Computed values

* HfTiSiGe [Pm]: DFT-LDA density 8.564 g/cm^3, nearest-neighbor distance averaged over all atoms 2.545 Å, cell length a 5.116 Å, b lattice parameter 3.706 Å, unit-cell parameter c 6.690 Å, β angle of the conventional unit cell 90.70 degrees
* FeNbSe4 [Cm], (100) plane strained biaxially by -0.5%: PBE+D3(BJ) atomic volume 19.5 Å^3/atom
* SnC [P63mc], at 16 GPa: PET-OMat-S (machine-learned potential) atomic volume 14.8 Å^3/atom
* Ba2CaFeO4 [Pmmm], in the Sr2CaFeO4 lattice: GGA-PBEsol magnetic moment 0.40 μB per atom
* Sn4C3Ge [P3m1], +2% strain applied along the [1-100] axis: DFT-LDA density of states within about 0.2 eV of the Fermi energy 0.197 states/eV per atom
* Y2Sc2InN5 [R3m], (0001) plane strained biaxially by +0.5%: GGA-PBEsol cell length a 3.331 Å, unit-cell parameter c 39.92 Å, density 5.878 g/cm^3, nearest-neighbor distance averaged over all atoms 2.319 Å, smallest first-neighbour distance of nitrogen 2.259 Å, longest center-to-vertex distance in the N coordination polyhedron 2.405 Å
* In4P2AsSb [Pmm2], +2.25% strain applied along the [010] axis: r²SCAN+rVV10 atomic volume 28.5 Å^3/atom
* Sc4IrPtGa2 [R-3m]: GGA-PBE (remark: doubtful: it includes the strain energy of another functional's geometry) ΔEf -0.83 eV per atom
* SiSn [P63mc]: GGA-PBE (remark: doubtful: the gap is so narrow that the bands may be crossed or inverted) computed electronic band gap 0.09 eV
* Ge3Si3N8 [Cc], (001) plane strained biaxially by +0.75%: MACE-MPA-0 (machine-learned potential) strain energy 1.500 meV atom⁻¹, average of the two in-plane principal stresses (tension taken as positive) 2.718 GPa
* CdMnTe2 [Cmmm], +1% biaxial strain in the (100) plane: CHGNet 0.3.0 (machine-learned potential) atomic volume 27.2 Å^3/atom
* InGa3As4 [P-43m]: GGA-PBE ΔEf -0.31 eV per atom
* Ba2ZrTiO6 [P4/mmm]: revTPSS (remark: doubtful: it includes the strain energy of another functional's geometry) ΔEf -3.22 eV per atom
* V3Mn3Pb2 [Pm]: revPBE (remark: doubtful) magnetic moment 0.57 μB per atom
* Fe2CoNi [P4/mmm], [100] axis strained by -2.25%, remaining dimensions unchanged: DFT-LDA magnetic moment 1.58 μB per atom
* AlBNP [P-6m2], (0001) plane strained biaxially by -1%: PBE+D3 atomic volume 14.6 Å^3/atom